Calculated properties

tetragonal Zr6PdPt [I4/mmm]; r2SCAN (remark: metallic, and in good metals electrons carry most of the heat); bulk over shear modulus 2.42; longitudinal sound speed 4.67 km/s; transverse sound speed 2.41 km/s; mean sound speed 2.70 km/s; Debye temperature 293 K; minimum lattice thermal conductivity 0.70 W/(m K)